Computed values

| compound | space group | method | volume per atom [Å3/atom] |
|---|---|---|---|
| LiSnBi | R-3m | SevenNet-0 (machine-learned potential) | 28.5 |
| CdCoNiPb | F-43m | r2SCAN-L | 16.6 |
| ScInGeAl | P-1 | HISS | 19.1 |
| VCo3Ga2 | P4/mmm | SOGGA | 11.3 |